Calculated properties

## PbSi5 (#12)
HSE06 hybrid DFT results
lowest optical-branch frequency at the BZ center (negative for an imaginary mode): 43.79 cm⁻¹

## NbVW (#164)
r2SCAN meta-GGA results
atomic volume: 15.7 A^3/atom